| formula | space group | case | method | remark | vacuum work function [eV] |
|---|---|---|---|---|---|
| Ba₂SrTaO₆(010) surface | #12 | slab thickness = 6.0 Å | DFT (LDA) | - | 4.53 |
| Ru₂CuO₆(100) surface | #136 | slab thickness = 4.5 Å | DFT (r2SCAN) | - | 6.38 |
| RuPtNi2Al4 | P4mm | (110) surface, 4.2 Å film | DFT (r2SCAN) | - | 4.89 |
| Ti₄Co₃(0001) surface | #176 | slab thickness = 10.5 Å | vdW-DF-cx | - | 3.59 |
| SrIr₂As₂(100) surface | #139 | slab thickness = 8.1 Å | DFT-PBEsol | - | 3.89 |
| Cr₂As(100) surface | #129 | slab thickness = 7.0 Å | MS0 | doubtful | 4.20 |
| Mg6Ir2Rh | - | (0001) film, about 8 Å thick (on the ordered crystal's own axes), with Hg for the outermost Mg | HISS | - | 4.18 |
| V₂AlN(112̄0) surface | #166 | slab thickness = 8.6 Å | hybrid DFT (HSE06) | - | 3.85 |
| YInBi₂(110) surface | #123 | slab thickness = 11.8 Å | DFT-PBEsol | - | 3.87 |
| Mn₃Ga₂Al₂ | - | slab model of the (100) surface, ~8 Å thick, indexed on the ordered crystal's axes, outermost Al replaced by In | vdW-DF-cx | - | 4.54 |
| Y5PdAl4 | P4/mmm | (110) surface, 7.5 Å film | hybrid DFT (HSE06) | - | 3.65 |
| HfCoAl₂(001) surface | #63 | slab thickness = 16.5 Å | DFT (LDA) | - | 4.16 |
| TaNb2C3 | P4/nmm | (100) surface, 4.7 Å film | DFT (r2SCAN) | - | 4.01 |
| SrAuBi(112̄0) surface | #187 | slab thickness = 14.3 Å | hybrid DFT (HSE06) | - | 3.42 |
| Au4Ag5In | - | (100) film, about 7 Å thick (on the ordered crystal's own axes), with Cu for the outermost Ag | DFT (LDA) | - | 4.92 |
| Ca2AuGa | P4/mmm | (110) surface, 5.0 Å film | DFT (r2SCAN) | - | 2.93 |
| TiMoSi(001) surface | #62 | slab thickness = 16.1 Å | r2SCAN+D3(BJ)-ATM | - | 4.43 |
| Ti₃MoNi₂(110) surface | #123 | slab thickness = 8.7 Å | r2SCAN+rVV10 | - | 4.40 |
| SrScHfPt₂(100) surface | #119 | slab thickness = 4.5 Å | rev-vdW-DF2 | - | 3.04 |
| MgRuNiAl(110) surface | #216 | slab thickness = 16.8 Å | DFT-PBEsol | - | 4.40 |
| ordered YAs₀.₂Sb₀.₈(110) surface | #139 | slab thickness = 12.1 Å | DFT (LDA) | - | 4.44 |
| Zr2TaFe | P4mm | (110) surface, 6.6 Å film | DFT (LDA) | - | 3.66 |
| ScSe(112̄0) surface | #187 | slab thickness = 16.3 Å | DFT (r2SCAN) | - | 3.28 |
| Ti3Co2Cu3 | P-62m | (10-10) surface, 5.6 Å film | hybrid DFT (HSE06) | - | 4.03 |
| Ti₃RuPd₄(110) surface | #123 | slab thickness = 9.0 Å | hybrid DFT (HSE06) | - | 4.39 |
| Mg₂Rh₂Al(100) surface | #127 | slab thickness = 6.3 Å | DFT (LDA) | - | 4.07 |
| Ti₂VN₃(010) surface | #11 | slab thickness = 4.4 Å | DFT-PBEsol | - | 3.57 |
| Ti₅Ru₆As | - | slab model of the (001) surface, ~13 Å thick, indexed on the ordered crystal's axes, outermost Ti replaced by Mn | hybrid DFT (HSE06) | - | 4.32 |
| PdNiAuIn₂(112̄0) surface | #156 | slab thickness = 4.4 Å | DFT-PBEsol | - | 4.41 |
| Ir8Cu | I4/mmm | (100) surface, 8.1 Å film | r2SCAN+SOC | - | 4.87 |
| CoNi₂Al₂(0001) surface | #166 | slab thickness = 9.7 Å | DFT (r2SCAN) | - | 4.71 |
| VMo(101) surface | #129 | slab thickness = 10.9 Å | DFT (LDA) | - | 4.40 |